* CaLu₂O₄ (space group No. 62): r²SCAN elongation of the crystal's equilibrium form 1.165, equilibrium morphology flatness 1.11, fraction of the Wulff shape covered by the predominant {hkl} family 28 %, area-weighted mean surface energy from the Wulff construction 1.31 J m⁻², formation energy at a particle size of 5 nm -3.506 eV atom⁻¹, sphericity of the equilibrium crystal shape 0.93
* Ga₂Ni₅Zn(001) surface (space group No. 65), spin polarisation off: r²SCAN surface energy γ 2.10 J m⁻²
* Na₂Se₃Sn (space group No. 9): r²SCAN+rVV10 crystal density 3.70 g cm⁻³, energy relative to the most stable decomposition products 51 meV per atom, cohesion energy 3.20 eV atom⁻¹ [experimental value: Na2Se3Sn (orthorhombic): density 3.86 g/cm³ (single crystal, calculated from X-ray cell)]
* SiTi₂ (space group No. 140), dilute limit of Mg doping: r²SCAN Mg solution enthalpy 1.80 eV, solution energy of Mg at the solubility limit 1.80 eV, Mg solute misfit volume ΔV 8.2 Å³
* CoLu₁₂O₂₈Ta₃ (space group No. 1): r²SCAN crystal density 9.54 g cm⁻³, energy relative to the most stable decomposition products 30 meV per atom, cohesion energy 7.11 eV atom⁻¹
* zircon-type HfO₄Si: r²SCAN O vacancy formation energy E_vac at the surface 5.67 eV
* Rb₂S₂ (space group No. 189): r²SCAN+rVV10 crystal density 2.88 g cm⁻³, energy relative to the most stable decomposition products -33 meV per atom, cohesion energy 3.06 eV atom⁻¹ [experimental value: Rb2S2 (phase not stated): density 2.79 g/cm³]
* AgGaSe₄Sn (space group No. 82): r²SCAN+rVV10 net spin moment 0.00 μB/atom
* As₃GeLi₅(100) surface (space group No. 15): the study of adsorption in HSE06 (starting from r²SCAN's structures) (remark: at this coverage) H adsorption energy (HSE06) 0.06 eV, HSE06 adsorption energy of H relative to that of S 0.40 eV
* BiMg2O4 (space group Fd-3m), (311) surface: r²SCAN surface energy γ 0.90 J m⁻²
* NbPt₂ (space group No. 71): r²SCAN formation energy per atom -0.77 eV atom⁻¹
* Ti3Ge (space group I-4): LDA crystal density 5.70 g cm⁻³, energy relative to the most stable decomposition products 33 meV per atom, density of states at the Fermi level 1.22 per eV per atom
* Cu₂Se₃Si (space group No. 9): r²SCAN crystal density 5.25 g cm⁻³, cohesion energy 3.69 eV atom⁻¹ [experimental value: density 5.15 g/cm³ (β, monoclinic)]
* CoSn₆Y₂ (space group No. 65): r²SCAN crystal density 7.25 g cm⁻³, energy relative to the most stable decomposition products 15 meV per atom, cohesion energy 4.03 eV atom⁻¹, density of states at the Fermi level 0.40 per eV per atom
* Cu16Cd7PtO32 (space group I-4): r²SCAN+U largest local moment 0.44 μB, magnetization 0.00 T, modulus of the electron spin polarization P(E_F) 76 %
* FeMo₂O₈Tl (space group No. 147): r²SCAN+U+rVV10 largest local moment 4.03 μB, magnetization 0.00 T, E(lowest non-FM order) − E(FM) -4 meV per magnetic atom